Computed values

Calculations on the 121Sb Mössbauer spectrum of Ca8AuSb5 (space group I-4) with r2SCAN+rVV10 yield an average isomer shift relative to InSb of 1.42 mm/s.

Calculations on orthorhombic AlCuLaO5Sr (space group Pbcm) with r²SCAN yield a distance to the convex hull of 34 meV atom⁻¹, an atomisation energy per atom of 5.88 eV atom⁻¹ and a theoretical density of 5.53 g cm⁻³.

Calculations on Nd3Cu4Ge4 (space group Immm) with r²SCAN (remark: metallic, and in good metals electrons carry most of the heat) yield a ratio of bulk modulus to shear modulus of 1.64, a longitudinal sound velocity of 4.75 km s⁻¹, a v_t of 2.76 km s⁻¹, an average elastic wave velocity v_m of 3.06 km s⁻¹, a Debye temperature (Θ_D) of 343 K and a κ_L,min of 0.81 W m-1 K-1.

With r²SCAN, we obtain for orthorhombic AsPd (space group Pnma) a free-carrier plasma frequency of 5.73 eV, an rms electron group velocity at E_F of 6.96 ×10⁵ m/s, an interconnect figure of merit ρλ of 11.1 ×10⁻¹⁶ Ω m², a smallest principal plasma frequency of 5.50 eV, a largest principal plasma frequency of 6.10 eV and a ρλ product along the best axis of 9.63 ×10⁻¹⁶ Ω m².

With r2SCAN+rVV10, we obtain for Ba3UVS6 (space group R-3c) an enthalpy of formation of -2.16 eV atom⁻¹.

With r2SCAN+rVV10, we obtain for monoclinic La3NPSb (space group P21/m) a zz component of the Sb electric-field-gradient tensor in its principal axis system of 11.6 ×10²¹ V/m², an EFG asymmetry parameter η at the Sb site of 0.23, a modulus of the antimony nuclear quadrupole coupling e²Qq/h of 152 MHz, a max. NQR freq. (Sb) of 45.2 MHz, a zz component of the P electric-field-gradient tensor in its principal axis system of 0.69 ×10²¹ V/m² and an EFG asymmetry parameter η at the P site of 0.22.

Calculations on hexagonal Ge4Ni6Sr (space group P-6m2) with r²SCAN yield an imaginary part of the interband dielectric function at 0.5 eV of 80, an imaginary part of the interband dielectric function at 0.75 eV of 60, an imaginary part of the interband dielectric function at 1 eV of 29, an imaginary part of the interband dielectric function at 1.25 eV of 21, an imaginary part of the interband dielectric function at 1.5 eV of 21 and an imaginary part of the interband dielectric function at 2 eV of 18.

With r²SCAN, we obtain for tetragonal MnPdZr2 (space group P4/mmm) a fractional change in magnetic moment per fractional change in volume of 1.11 and a hydrostatic bulk modulus of 108 GPa.

Calculations on In3Se (space group Imm2) with r2SCAN+rVV10 yield an absorption cross section per unit volume of a small sphere in water from 400 to 700 nm of 13 μm²/μm³ and an absorption cross section per unit volume of a small sphere in water from 700 to 1350 nm of 5.6 μm²/μm³.

With r²SCAN, we obtain for tetragonal MnRuZr2 (space group P4/mmm) an imaginary part of the interband dielectric function at 3 eV of 16 and an imaginary part of the interband dielectric function at 5 eV of 11.

With r²SCAN, we obtain for triclinic AsAtLi6S5 (space group P1) an electron effective mass m* of 0.36 m_0.

Calculations on tetragonal Ag3La4Ni (space group P4/mmm) with r²SCAN yield a N_5d(E_F) of La in states/(eV·La atom) of 1.16, a N_4f(E_F) of La in states/(eV·La atom) of 0.13, a N_3d(E_F) of Ni in states/(eV·Ni atom) of 0.55 and a N_4d(E_F) of Ag in states/(eV·Ag atom) of 0.076.